First-principles data

* Ag6ZnSn in Amm2: r2SCAN Ag 4d electron count per atom (filled states) 9.9, centroid of the occupied Ag 4d PDOS (EF = 0) -5.10 eV, Zn 3d electron count per atom (filled states) 10, centroid of the occupied Zn 3d PDOS (EF = 0) -7.78 eV, Sn 5s electron count per atom (filled states) 1.7, centroid of the occupied Sn 5s PDOS (EF = 0) -7.69 eV
* Rh5Zn2SiB2 in P4/mbm: r2SCAN perceptual lightness L* 75, redness (a*) 2, b* 2, chroma in the CIE L*a*b* colour space 3
* Mg3VIr4 intermetallic in P4/mmm: r2SCAN net magnetic moment μ 0.00 μB per atom
* NbIr3Al2 in P4/mmm: r2SCAN closest Ir–Al contact distance 2.57 Å, closest Nb–Ir contact distance 2.82 Å